DFT results

According to PBEsol + Boltzmann transport, Si-terminated NiSi(100) surface, MnP structure type, atomically flat and clean (surface termination: first layer 0.73 Å above second layer ((Si)), primitive in-plane cell) (remark: the same calculation in r2SCAN missed its lab check on pure metals) has a surface diffuseness 1 − p (0 = fully specular) of 0.323, a one surface's contribution to (ρ − ρ_0)d in a thick film, averaged over all current directions of 7.53 μΩ cm nm, a thickness-normalised excess resistivity Δρ·d for one surface of a thick film, current in the [010] direction of 9.69 μΩ cm nm, a thickness-normalised excess resistivity Δρ·d for one surface of a thick film, current in the [001] direction of 5.39 μΩ cm nm, a pre-relaxation diffuseness 1 - p of electron scattering (0 if perfectly specular) of 0.459 and a thickness-normalised excess resistivity Δρ·d for one surface of a thick film, 100% diffuse scattering of 23.31 μΩ cm nm. According to PBEsol + Boltzmann transport, fcc Rh(100) capped with an ordered single layer of H at one atom per primitive surface unit cell (1×1 surface unit cell) (remark: the same calculation in r2SCAN missed its lab check; the layer's order was imposed; the layer has no moiré or disorder to scatter from) has a surface diffuseness 1 − p (0 = fully specular) of 0.300 and a thickness-normalised excess resistivity Δρ·d for one surface of a thick film of 2.01 μΩ cm nm. According to LAK + Boltzmann transport, Al-terminated C2/m CuAl(001) roughened by a half-monolayer strip of its own atoms between two straight steps (cut with its top layer 0.22 Å above the next (Al) layer, termination variant 1, steps about 12.0 Å apart, 97 Å² surface cell, cell with β = 125°) (remark: the same calculation in r2SCAN missed its lab check on pure metals; the bare face reconstructs in a wider cell) has a surface diffuseness 1 − p (0 = fully specular) of 0.709, a one surface's contribution to (ρ − ρ_0)d in a thick film, averaged over all current directions of 16.67 μΩ cm nm, a thick-film resistivity increase times thickness per surface for current along [010], parallel to the steps of 7.54 μΩ cm nm and a Δρ_⊥·t per surface in the large-thickness limit (current across the steps, along [100]) of 25.66 μΩ cm nm. At the PBEsol + Boltzmann transport level, Ti adatom on hcp Ru(0001), one per simulation cell (101 Å² surface supercell) (remark: the same calculation in r2SCAN missed its lab check) shows a surface diffuseness 1 − p (0 = fully specular) of 0.437, a thickness-normalised excess resistivity Δρ·d for one surface of a thick film of 3.14 μΩ cm nm, a diffuse scattering cross-section per defect, σ_diff of 40.8 Å² and a rise in ρd above the clean-surface value, normalised to one defect per nm² of 2.93 μΩ cm nm. According to LAK + Boltzmann transport, clean, flat face-centered cubic Ir(332) surface (1×1 surface unit cell) (remark: the same calculation in r2SCAN missed its lab check) has a surface diffuseness 1 − p (0 = fully specular) of 0.794, a one surface's contribution to (ρ − ρ_0)d in a thick film, averaged over all current directions of 4.93 μΩ cm nm, a thickness-normalised excess resistivity Δρ·d for one surface of a thick film, current in the [11̄0] direction of 3.62 μΩ cm nm, a thickness-normalised excess resistivity Δρ·d for one surface of a thick film, current in the [113̄] direction of 6.23 μΩ cm nm, a pre-relaxation diffuseness 1 - p of electron scattering (0 if perfectly specular) of 0.765 and a thickness-normalised excess resistivity Δρ·d for one surface of a thick film, 100% diffuse scattering of 6.21 μΩ cm nm. At the r2SCAN + Boltzmann transport level, Al₂O₃-capped fcc Al(111) with a thin, melt-quenched cap (surface cell of 111 Å², layer of 50 atoms/nm², ensemble average over 2 samples) (remark: this method missed its lab check; a learned potential made the layer) shows a surface diffuseness 1 − p (0 = fully specular) of 0.822 and a thickness-normalised excess resistivity Δρ·d for one surface of a thick film of 7.78 μΩ cm nm. At the LAK + Boltzmann transport level, SiO₂-capped fcc Cu(100) with a thin, melt-quenched cap (surface cell of 102 Å², layer of 38 atoms/nm², ensemble average over 2 samples) (remark: the same calculation in r2SCAN missed its lab check; a learned potential made the layer) shows a surface diffuseness 1 − p (0 = fully specular) of 0.504 and a thickness-normalised excess resistivity Δρ·d for one surface of a thick film of 5.75 μΩ cm nm. At the r2SCAN + Boltzmann transport level, hcp Ru(11-20) under a thin melt-quenched Ta layer (surface cell of 80 Å², layer of 26 atoms/nm², ensemble average over 2 samples) (remark: this method missed its lab check; a learned potential made the layer; so thin a layer can crystallize, which makes the result depend on the cell) shows a surface diffuseness 1 − p (0 = fully specular) of 0.521, a one surface's contribution to (ρ − ρ_0)d in a thick film, averaged over all current directions of 4.01 μΩ cm nm, a thickness-normalised excess resistivity Δρ·d for one surface of a thick film, current in the [0001] direction of 2.57 μΩ cm nm and a thickness-normalised excess resistivity Δρ·d for one surface of a thick film, current in the [11̄00] direction of 5.45 μΩ cm nm. At the LAK + Boltzmann transport level, Ru-capped fcc Cu(100) (thin cap, melt-quenched) (surface cell of 102 Å², layer of 30 atoms/nm², ensemble average over 2 samples) (remark: the same calculation in r2SCAN missed its lab check; a learned potential made the layer; so thin a layer can crystallize, which makes the result depend on the cell) shows a surface diffuseness 1 − p (0 = fully specular) of 0.924 and a thickness-normalised excess resistivity Δρ·d for one surface of a thick film of 10.54 μΩ cm nm. According to PBEsol + Boltzmann transport, Cu/θ-CuAl₂(110) (Al termination, 1 adatom/cell) (cut with its top layer 1.35 Å above the next (Al) layer, termination variant 1, 163 Å² surface cell) (remark: the same calculation in r2SCAN missed its lab check on pure metals) has a surface diffuseness 1 − p (0 = fully specular) of 0.388, a one surface's contribution to (ρ − ρ_0)d in a thick film, averaged over all current directions of 4.85 μΩ cm nm, a thickness-normalised excess resistivity Δρ·d for one surface of a thick film, current in the [001] direction of 4.06 μΩ cm nm, a thickness-normalised excess resistivity Δρ·d for one surface of a thick film, current in the [11̄0] direction of 5.65 μΩ cm nm, a diffuse scattering cross-section per defect, σ_diff of 2.0 Å² and a rise in ρd above the clean-surface value, normalised to one defect per nm² of 0.25 μΩ cm nm. At the r2SCAN + Boltzmann transport level, fluorite CoSi2(110) with one adsorbed N atom per cell (120 Å² surface cell) (remark: this method missed its lab check on pure metals; the bare face reconstructs in this cell) shows a surface diffuseness 1 − p (0 = fully specular) of 0.700, a one surface's contribution to (ρ − ρ_0)d in a thick film, averaged over all current directions of 12.14 μΩ cm nm, a thickness-normalised excess resistivity Δρ·d for one surface of a thick film, current in the [11̄0] direction of 12.97 μΩ cm nm, a thickness-normalised excess resistivity Δρ·d for one surface of a thick film, current in the [001] direction of 11.31 μΩ cm nm, a diffuse scattering cross-section per defect, σ_diff of 48.0 Å² and a rise in ρd above the clean-surface value, normalised to one defect per nm² of 8.32 μΩ cm nm. According to r2SCAN + Boltzmann transport, Cl adatom on fcc Al(111), one per surface cell (111 Å² surface supercell) (remark: this method missed its lab check) has a surface diffuseness 1 − p (0 = fully specular) of 0.494, a thickness-normalised excess resistivity Δρ·d for one surface of a thick film of 4.68 μΩ cm nm, a diffuse scattering cross-section per defect, σ_diff of 2.0 Å² and a rise in ρd above the clean-surface value, normalised to one defect per nm² of 0.19 μΩ cm nm.